compound & space group & system & functional & remark & energy relative to the R-3 order [meV/atom] \\
\hline
trigonal ZnIrBr6 & No. 143 & - & r2SCAN & doubtful: the cells may differ in a second way, such as a distortion that only some of them made, so their differences needn't come from the stated change & -14.26 \\
rhombohedral CdLa2MnO6 & No. 146 & R3 order with 71% unlike pairs & r2SCAN+rVV10 & doubtful: it includes the strain energy of another functional's geometry & 158.2 \\